Simulation summary

DFT (r2SCAN) run on MgZrRhAl in F-43m, No. 216, Cd substitutional on Al (Cd_{Al}), 1 out of 8 finished: computed widest gap near the Fermi level = 0.598 eV, computed gap between filled and empty levels = 0.000 eV
r2SCAN+D4 run on ordered AlP0.8As0.2 in Cm, No. 8, neutral antisite P on the As sublattice (P_{As}), 50-atom simulation cell finished: computed widest gap near the Fermi level = 1.862 eV, computed gap between filled and empty levels = 1.862 eV